First-principles data

monoclinic C7H3F2N in P2_1/m, no. 11 by HSE06+D3(BJ) -> lowest ω_opt(Γ) (< 0 if imaginary) 31.57 cm⁻¹
YTiNbIr2 in I-4m2 by LAK (remark: doubtful: it includes the strain energy of another functional's geometry) -> formation energy from the elements -0.9 eV per atom